Computed values

1. Cl at the Σ5 (310)[001] symmetric tilt grain boundary in fcc Rh, most stable interstitial site, one solute atom per 0.91 nm²: r2SCAN (remark: this method missed its lab check) energy change on moving the solute from a substitutional site in bulk Rh to the segregation site -1.25 eV
2. Ti segregant at the coincidence interface between Rh(111) and β-Si3N4(0001), solute on the most compressed Rh site, one per 1.56 nm², 25:3 cell match, 30° rotation, Si3N4 strain 2% and 2%: r2SCAN (remark: not checked against measurements; an idealized interface, with no sites tried inside the Si3N4) energy change on moving the solute from a substitutional site in bulk Rh to the segregation site -0.21 eV
3. interfacial Cl in the Rh(111)/N-TiN(111) coincidence interface (N-terminated TiN), solute on the most compressed Rh site, one per 1.00 nm², 16:13 cell match, 13.9° rotation, TiN strain -0.4% and -0.4%: r2SCAN (remark: not checked against measurements; an idealized interface, with no sites tried inside the TiN) energy change on moving the solute from a substitutional site in bulk Rh to the segregation site -1.27 eV